Computed values

| Compound | System | Theory | Remark | Result |
|---|---|---|---|---|
| gas-phase ion-pair formation e⁻ + Si(NMe2) → Si⁺ + NMe2⁻ + e⁻ | - | PBE0-D3(BJ)//ωB97X-D3(BJ) | not checked against measurements | thermochemical threshold energy at 0 K 11.66 eV |
| single Ag adatom on a pseudomorphic Ag monolayer on W(110) | - | transition-state theory on PBEsol with r²SCAN+rVV10's prefactor | not checked against measurements; the clean slab's structure differs between functionals; the added element's arrangement is assumed | rate per path of hopping in the easiest direction (25 °C) 8.6e+07 s⁻¹; rate per path of hopping in the easiest direction (100 °C) 6.1e+08 s⁻¹; rate per path of hopping in the easiest direction (250 °C) 5.7e+09 s⁻¹; rate per path of hopping in the easiest direction (400 °C) 1.9e+10 s⁻¹ |
| alpha-Al2O3 | Ta dopant on an Al site (Ta_Al), charge-state-specific ground-state geometry | DFT-HSE06 | not checked against measurements | change in formation energy at a hydrostatic volume change of -1.5% (charge +2, Fermi level at the valence band top) 242 meV; change in formation energy at a hydrostatic volume change of +1.5% (charge +2, Fermi level at the valence band top) -235 meV; change in formation energy at -2% biaxial strain in the (001) plane (charge +2, Fermi level at the valence band top) 626 meV; change in formation energy at +2% biaxial strain in the (001) plane (charge +2, Fermi level at the valence band top) -162 meV; change in formation energy at -1% strain under uniaxial stress along [100] in the most favourable orientation (charge +2, Fermi level at the valence band top) 108 meV; change in formation energy at +1% strain under uniaxial stress along [100] in the most favourable orientation (charge +2, Fermi level at the valence band top) -30 meV |
| GaN(0001) having three Ga–OH and one Ga–H2O per four top-layer Ga atoms, with 5.7 Ga–OH per nm² then converted to Ga–F | 1.05 nm² surface cell | r²SCAN+rVV10 | from a provisional projection; the polar slab has an unscreened field; the starting surface has a lower form | mean F-Ga ICOHP (added F bonded to 1 Ga) -6.74 eV; mean F-Ga bond order ICOBI (added F bonded to 1 Ga) 0.61 |
| Rh(C2H4)2 dissociation into Rh(C2H4) and C2H4 on the Si-terminated (011) surface of MnP-type RhSi (lattice axes b < a < c) | - | harmonic transition-state theory on r²SCAN+rVV10//rev-vdW-DF2 | the same calculation in rev-vdW-DF2 missed its lab check on barriers | log10 of the forward rate constant in s⁻¹ (200 °C) 3.8; log10 of the forward rate constant in s⁻¹ (300 °C) 5.6; log10 of the forward rate constant in s⁻¹ (400 °C) 6.8; log10 of the backward rate constant in s⁻¹ (300 °C, per site at unit coverages) 5.7 |
| gaseous In(NHMe) | name: (methylamido)indium | CCSD(T)//ωB97X-D3(BJ) | not checked against measurements | vertical ionization energy 7.95 eV; adiabatic ionization energy 7.32 eV |
| reaction CH2I(g) → CHI(g) + H(g) | - | r²SCAN-D4//ωB97X-D3(BJ) | not checked against measurements; a ground state's spin is unsure | bond dissociation energy at 0 K 4.62 eV |
| first transition state in the aqueous cleavage of the Si-Si bond of Si(SiH3)2(OH)-SiH3 (a cluster model of silicon) by H2F3⁻ | 3 further explicit waters, etchant at 1 mol/L, associative path; at this point: Si-F forms and 2 H transfers | B3LYP-D4/C-PCM | - | Si-Si distance (bond to the leaving group) 2.343 Å; magnitude of the imaginary frequency 126 cm-1; Si-F distance (forming bond) 2.212 Å; angle between the forming bond and the bond to the leaving group 77 degrees |
| oxygen interstitial defect in amorphous In-Ga-Zn oxide of metal composition In:Ga:Zn = 1:3:2 | site forming a peroxide in charge state 0, one O bonded to Ga (1.87 Å) and Zn (2.05 Å), the other to Zn (2.07 Å) and In (2.14 Å) | HSE06 (relaxed in HSE06) | a learned potential made the glass; not checked against measurements, and a related check on crystals missed; one site in one model; a lower form of another sort isn't counted | effective correlation energy U -1.13 eV |
| single Co adatom on α-cristobalite SiO2(101) with 4.9 Si-CH3 per nm² | without surface reaction | DFT-PBEsol | the same calculation in r2SCAN+rVV10 missed its lab check; rests on an intact structure that is metastable against reacting with the surface | binding energy against the free atom (positive if bound) 0.46 eV |
| hydrogen-transfer step HCOOH* + Me-amd* → HCOO* + HMe-amd* over Rh(111) | HMe-amd: N,N'-dimethylacetamidine, Me-amd: N,N'-dimethylacetamidinate | optB88-vdW//rev-vdW-DF2 | the same calculation in rev-vdW-DF2 missed its lab check | activation barrier from the separately adsorbed reactants 0.25 eV |
| gaseous SnEtCl3⁺ | doublet, cation of: trichloro(ethyl)tin | ωB97X-D3(BJ) | - | zero-point energy 1.821 eV |